r2SCAN meta-GGA predicts that orthorhombic yttrium fluoride(011) surface (Pnma) has an ionization energy of 8.21 eV. r2SCANh gives BiIr₆O₃₆Y₁₇ (P1) a formation energy of -2.97 eV/atom. r2SCAN+rVV10 gives BaCu₂Zn₃(110) surface (Cmcm) a surface energy of 0.90 J/m2. r2SCAN meta-GGA predicts that Rh₈Ti (I4/mmm) has a formation energy of -0.27 eV/atom.